[r²SCAN] In2Al5P5Sb2 (R3m), -3% uniaxial strain along [11-20]: E_strain = 7.610 meV per atom, uniaxial tensile stress (negative in compression) = -3.365 GPa
[PET-OMat-S (machine-learned potential)] GaIn3P4 (Amm2, #38), +1.5% biaxial strain parallel to (001): E_strain = 3.072 meV per atom, direction-averaged in-plane stress σ_ip (positive for tension) = 1.296 GPa
[SevenNet-l3i5+D3(BJ) (machine-learned potential)] C6N4 (P21/c), -0.8% biaxial strain in the (010) plane: E_strain = 0.108 meV per atom, direction-averaged in-plane stress σ_ip (positive for tension) = -0.138 GPa
[PET-OMAD-S (machine-learned potential)] Pd2Si (P-62m), +2% biaxial strain in the (10-10) plane, other dimensions held: E_strain = 12.66 meV per atom, direction-averaged in-plane stress σ_ip (positive for tension) = 6.987 GPa
[CHGNet 0.3.0+D3(BJ) (machine-learned potential)] Zn2Si2PSb2As (C2), +4.5% biaxial strain in the (001) plane (remark: doubtful: it relaxed to a cell whose proportions differ from the given one's by over 8%): E_strain = 8.071 meV per atom, direction-averaged in-plane stress σ_ip (positive for tension) = 1.446 GPa
[PET-OMat-S (machine-learned potential)] Co2Se3 (P2_1/m, #11), ε_[001] = -0.5%, uniaxial: E_strain = 0.089 meV per atom, uniaxial tensile stress (negative in compression) = -0.320 GPa
[PBEsol] Ba4Au2BiP (Pmmm), +1.12% shear strain between [001] and [010]: E_strain = 0.246 meV per atom, τ_shear = 0.217 GPa
[PET-MAD-S 1.6+D3(BJ) (machine-learned potential)] Bi2CaO6 (P-31m, #162), -1% biaxial strain parallel to (10-10): E_strain = 1.219 meV per atom, direction-averaged in-plane stress σ_ip (positive for tension) = -1.373 GPa
[SevenNet-0 (machine-learned potential)] Ba3GaIn2Mg3 (P-62m, #189), +2% biaxial strain parallel to (11-20): E_strain = 2.241 meV per atom, direction-averaged in-plane stress σ_ip (positive for tension) = 0.489 GPa
[r²SCAN] AgLaSe3Sr (C2/m, #12), -1.5% biaxial strain parallel to (010): E_strain = 3.545 meV per atom, direction-averaged in-plane stress σ_ip (positive for tension) = -1.314 GPa
[rVV10] C11H13ClN2O (P-1, #2), ε_[100] = +0.5%, uniaxial: E_strain = 0.045 meV per atom, uniaxial tensile stress (negative in compression) = 0.084 GPa
[rev-vdW-DF2] As2Se3 (C2/m, #12), ε_[010] = +2%, uniaxial: E_strain = 2.369 meV per atom, uniaxial tensile stress (negative in compression) = 1.595 GPa